When glassy germanium-antimony-sulfur (32 at.% Ge, 30 at.% Sb and 38 at.% S) is calculated with r2SCAN with HSE06's shift (remark: a learned potential made the glass), the refractive index at 1550 nm is 4.006. When glassy Hf₁₃.₄W₁₁.₃Al₅.₈O₆₉.₅ is calculated with r2SCAN with HSE06's shift (remark: a learned potential made the glass), the calculated Tauc gap is 4.22 eV and the refractive index at 633 nm is 1.948. We ran r2SCAN with HSE06's shift on glassy germanium-arsenic-selenium (50 at.% Ge, 19 at.% As and 31 at.% Se) (remark: a learned potential made the glass) and found that its refractive index at 1550 nm is 4.062. When glassy arsenic-tellurium-selenium (40 at.% As, 38.4 at.% Te and 21.6 at.% Se) is calculated with r2SCAN+D3 (remark: a learned potential made the glass), the formation energy is 0.0669 eV/atom.